crystal & functional & remark & result \\
\hline
Fm-3m VN(100) on C2/c Y2GeO5(10-1) & r2SCAN+rVV10 & this method failed a lab check: work of separation & work of separation (WoS) 1.24 J m-2 \\
CsCl-type TiTc(111)/cubic neodymium hexaboride (111) & r2SCAN+rVV10 & - & work of separation (WoS) 3.13 J m-2; closest atomic contact across the interface 1.98 Å; interfacial contact potential 0.202 eV \\
body-centered cubic potassium(110)/rhombohedral lanthanum aluminate (11-20) & r2SCAN+rVV10 & this method failed a lab check: work of separation & work of separation (WoS) 0.527 J m-2 \\
orthorhombic Ru2Si(010)/vacancy-ordered double perovskite cesium zirconium chloride (110) & r2SCAN+rVV10 & this method failed a lab check: work of separation & work of separation (WoS) 0.311 J m-2 \\
fcc copper(111)/orthorhombic thorium disulfide (001) & r2SCAN+rVV10 & this method failed a lab check: work of separation & work of separation (WoS) 1.39 J m-2 \\
body-centered cubic niobium(110)/orthorhombic calcium zirconate (001) & r2SCAN+rVV10 & this method failed a lab check: work of separation & work of separation (WoS) 2.02 J m-2 \\
D0a Cu3Al(001)/tetragonal copper dialuminide (110) & r2SCAN+rVV10 & - & work of separation (WoS) 2.81 J m-2; closest atomic contact across the interface 2.42 Å; interfacial contact potential 0.232 eV \\
tetragonal tin(100)/tetragonal zirconium dihydride (112), lattice match 4 & r2SCAN+rVV10 & - & work of separation (WoS) 1.78 J m-2; closest atomic contact across the interface 2.57 Å; interfacial contact potential 0.924 eV \\
hexagonal BaAgP(10-12)/monoclinic SrGa4O7(100) & r2SCAN+rVV10 & - & work of separation (WoS) 1.75 J m-2; closest atomic contact across the interface 1.86 Å; interface dipole potential step ΔV -1.36 eV \\
trigonal hafnium ditelluride (0001)/cubic TaIr3(111) & r2SCAN+rVV10 & - & work of separation (WoS) 1.44 J m-2; closest atomic contact across the interface 2.67 Å; interfacial contact potential -0.375 eV \\
face-centered cubic palladium(111)/cubic zirconia(111) & r2SCAN+rVV10 & this method failed a lab check: work of separation & work of separation (WoS) 1.31 J m-2 \\
Fm-3m Rh(100) on Pnma NiGe(011) & r2SCAN+rVV10 & - & work of separation (WoS) 3.66 J m-2; closest atomic contact across the interface 2.30 Å; interfacial contact potential 0.395 eV \\